Simulation summary

At the LAK level, AuMg3 (P-6m2) shows a N(E) within ~0.2 eV of EF of 0.328 states/eV per atom and a Fermi-surface average of vF of 8.901 10⁵ m/s.
At the GGA-PBEsol level, Zr2CSn MAX phase (+1.5% biaxial strain in the (0001) plane) shows a N(E) within ~0.2 eV of EF of 0.380 states/eV per atom, an elastic strain energy of 5.766 meV per atom and a mean in-plane stress (negative in compression) of 3.669 GPa.